Simulation summary

Within r²SCAN, an O atom (bonded to 1 In, 1 Ga and 1 Zn; 3.15 Å from the defect) at an O vacancy (charge 0; the missing O was bonded to 2 In and 2 Zn; nearest metals In at 1.4 Å, Zn at 2.0 Å, Zn at 2.0 Å, Zn at 3.3 Å and Ga at 3.3 Å) in a-InGaZnO4 (cooling rate 270 K/ps) (remark: such values missed their lab check; a learned potential made the glass; the structure isn't a minimum in HSE06; includes a lasting rearrangement of the glass) is found to have a ¹⁷O quadrupolar coupling constant C_Q of 4.98 MHz and an electric field gradient asymmetry parameter of 0.28.
Within r²SCAN, an O atom (bonded to 2 Ga and 1 Zn; 3.81 Å from the defect) at interstitial H (charge -1; as a hydroxyl; nearest metals Ga at 2.6 Å, Zn at 2.7 Å, Ga at 3.1 Å, Ga at 3.2 Å and Ga at 3.3 Å) in amorphous GaZnO_x (Ga/Zn = 5/1) (remark: such values missed their lab check; a learned potential made the glass; metals trap two of the electrons, and in HSE06 such forms are almost never as stable as charge +1; includes a lasting rearrangement of the glass) is found to have a ¹⁷O quadrupolar coupling constant C_Q of 5.44 MHz and an electric field gradient asymmetry parameter of 0.07.